When dissociative ionization of gas-phase FeCl₃ by electron impact to give FeCl₂⁺ + Cl + 2e⁻ is calculated with r²SCAN-D4//ωB97X-D3(BJ) (remark: not checked against measurements), the thermodynamic energy threshold E_thr at 0 K is 12.54 eV.